Computed values

The (110) surface of CsTlClI (P4mm) (3.5 Å film) was studied in DFT-LDA, where its electron affinity equals 2.30 eV. Within HSE06@PBE, the (001) surface of orthorhombic BaI2 (Pnma) (10.8 Å film) is found to have an electron affinity of 2.24 eV. Within HSEsol, In4SbPAs2 (#6) (remark: doubtful: the step to a band edge, which was taken from another method's bands, may not hold here) is found to have a theoretical band gap of 0.00 eV. Within HSE06@PBE, LiPS3 (#12) is found to have a theoretical widest gap near the Fermi level of 2.871 eV and a theoretical gap between filled and empty levels of 2.871 eV. wurtzite gallium monoarsenide(10-10) surface (#186) (10.6 Å thick) was studied in DFT-LDA, where its electron affinity equals 4.40 eV. Experiment gives GaAs (F-43m) an electron affinity of 4.07 eV (p-type). Within PBE+D3(BJ), a sheet of 1T-SnSe2 (P-3m1) (3 layers) is found to have an ionization energy of 5.90 eV. Within DFT-LDA, AlGa3P3As (#38) is found to have a volume of 20.6 Å³/atom. Mo4Ag (#69) was studied in DFT-LDA, where its density of states within about 0.2 eV of the Fermi level equals 0.636 states/eV per atom. body-centered cubic molybdenum(001) surface (4.7 Å thick) was studied in PET-MAD-S 1.6 (machine-learned potential), where its surface energy equals 3.44 J/m2. Experimentally, Mo (Im-3m) has a mean surface energy of 1.96 J/m² (at melting point). Within PET-OMAD-S (machine-learned potential), Pt6Ge2Si (#174) is found to have a bulk modulus of 206 GPa. Within GGA-PBE, a (010) thin film of WMoSi4 (t_film ≈ 8 Å, surface ∥ parent {001}_tet, As replacing the outermost Si) (remark: doubtful) is found to have a density of states within about 0.2 eV of the Fermi level of 0.780 states/eV per atom. V_F[0] in lithium fluoride (LiF) (#225) (calculated in a cell of 32 atoms) was studied in GGA-PBE, where its net spin moment of the cell equals 1 μB and its largest spin moment on one atom equals 0.015 μB.